Simulation summary

Formula	Symmetry	System	Method	Surface energy per unit area [J/m2]
SnHg2S2Br2	P21/c, monoclinic	(10-2) face, terminated by S over Hg, S and Sn	r2SCAN+rVV10	0.21
In6ScY5	Immm, orthorhombic	(001) face, terminated by Y over YIn2	r2SCAN	0.92
double perovskite IrMgLa2O6	-	(11-3) face, terminated by O over 3 O	r2SCAN	1.43
Ba3RhC3N3	P63/m, hexagonal	(11-20) face, terminated by N (out of BaN) over Ba, CN, Ba (out of BaN) and BaCN	r2SCAN	0.53
Al2PtY	Cmcm, orthorhombic	(001) face, terminated by Al over YPt	r2SCAN	1.72
ScYBa3S6	R-3c, rhombohedral	(12-32) face, terminated by YS (out of Y2S3) over S	r2SCAN+rVV10	0.82
Al3Mo	C2/m, monoclinic	(001) face, terminated by Al over Al and Mo	r2SCAN	2.15
AgP15	P-1, triclinic	(1-11) face, terminated by 3 P over 3 P and 3 P	r2SCAN+rVV10	0.19
Mo3La2O12	C2/c, monoclinic	(010) face, terminated by 2 O over 4 O	r2SCAN	0.49
AgY2Se	Cmcm, orthorhombic	(001) face, terminated by AgY2Se over AgY2Se	r2SCAN	1.06
Y3CoAlS7	P63	(10-10) surface, ending in S over S and Y	r2SCAN	0.78
HfAs2	Pnma, orthorhombic	(210) face, terminated by Hf over As	r2SCAN	0.97
GeP2	Pbam, orthorhombic	(010) face, terminated by P over P and P	r2SCAN+rVV10	0.18
K4ThMo4O16	I41/a	(001) surface, ending in 2 O over 2 O and 4 O	r2SCAN	0.39
CoRh2Sb	I4/mmm, tetragonal	(101) face, terminated by half a plane of Sb over Rh	r2SCAN	1.81
Sc2Ba3O5S	P4/mmm, tetragonal	(113) face, terminated by half a plane of Sc2S over 2 O	r2SCAN	1.10
SrCo2P2O8	P-1, triclinic	(001) face, terminated by Co over O	r2SCAN+U	0.86
SnZnLa	P63/mmc, hexagonal	(10-14) face, terminated by Zn over Sn, Sn, Zn and 4 La	r2SCAN	0.92
CuHoS2	Pnma, orthorhombic	(001) face, terminated by Cu over half a plane of S and 2 Ho	r2SCAN	0.56
Nb3ZrO6	R-3, rhombohedral	(21-34) face, terminated by Zr0.5Nb0.5O2 (out of Nb3ZrO6) over Zr0.5Nb2.5O4 (out of Nb3ZrO6) and Nb3ZrO6	r2SCAN	1.38
NaAlF4	Cmcm	(001) surface, ending in half a plane of F over NaAlF	r2SCAN	0.76
In2HgTe2	P21/m, monoclinic	(100) face, terminated by Te over In, Te and HgIn	r2SCAN+rVV10	0.34
SnIn6Mg5	Immm, orthorhombic	(001) face, terminated by MgIn2 over Mg	r2SCAN	0.60
TiLa2CaO6	P21/c, monoclinic	(010) face, terminated by O over O and LaO	r2SCAN	0.99